| formula | symmetry | case | theory | remark | energy of the first plasmon for the polarisation of highest conductivity or averaged over polarisations [eV] |
|---|---|---|---|---|---|
| Pr$_{3}$Pd$_{7}$As$_{4}$ | C2/m | - | r2SCAN, for the best-conducting or the mean polarisation | above a zero of ε1 at 0.81 eV that is too damped to count | 13.75 |
| Cu$_{3}$V$_{4}$O$_{12}$ | Im$\bar{3}$ | - | r2SCAN, for the best-conducting or the mean polarisation | above a zero of ε1 at 0.88 eV that is too damped to count | 11.73 |
| MnCo$_{5}$Ga$_{6}$ | Immm | - | r2SCAN, for the best-conducting or the mean polarisation | above a zero of ε1 at 0.86 eV that is too damped to count | 18.31 |
| Sc4Zn3Ga | Im-3m | - | r2SCAN, for the best-conducting or the mean polarisation | above a zero of ε1 at 0.85 eV that is too damped to count | 13.62 |
| CaAu2In | P63/mmc | wavelength: 633, thickness: 10 | r2SCAN, for the best-conducting or the mean polarisation | above a zero of ε1 at 4.21 eV that is too damped to count | 11.08 |
| Nb$_{2}$Se | C2/m | - | r2SCAN, for the best-conducting or the mean polarisation | above a zero of ε1 at 0.88 eV that is too damped to count | 21.31 |
| DyMn2Si2 | I4/mmm | - | r2SCAN, for the best-conducting or the mean polarisation | above a zero of ε1 at 2.03 eV that is too damped to count | 17.23 |
| AuZn$_{2}$ | I4/mmm | - | r2SCAN, for the best-conducting or the mean polarisation | - | 11.81 |
| AlZr$_{4}$N$_{3}$ | P6$_{3}$/mmc | - | r2SCAN, for the best-conducting or the mean polarisation | above a zero of ε1 at 0.35 eV that is too damped to count | 15.16 |
| CaCu$_{2}$In | Pmma | - | r2SCAN, for the best-conducting or the mean polarisation | - | 11.07 |
| PrThPd$_{6}$ | P4/mmm | - | r2SCAN, for the best-conducting or the mean polarisation | - | 0.93 |
| Cr$_{2}$C | P$\bar{3}$1m | wavelength: 633, thickness: 10 | PBEsol, for the best-conducting or the mean polarisation | above a zero of ε1 at 4.63 eV that is too damped to count | 11.07 |
| Ti$_{2}$NbSn | Cmcm | - | r2SCAN, for the best-conducting or the mean polarisation | above a zero of ε1 at 0.88 eV that is too damped to count | 18.02 |
| Pd$_{2}$InTe | P$\bar{6}$m2 | - | r2SCAN, for the best-conducting or the mean polarisation | above a zero of ε1 at 1.54 eV that is too damped to count | 9.23 |
| Sc$_{3}$NiC$_{4}$ | Immm | - | r2SCAN, for the best-conducting or the mean polarisation | above a zero of ε1 at 1.45 eV that is too damped to count | 13.12 |
| VNi$_{5}$Cu$_{2}$ | I4/mmm | - | r2SCAN, for the best-conducting or the mean polarisation | above a zero of ε1 at 0.53 eV that is too damped to count | 6.06 |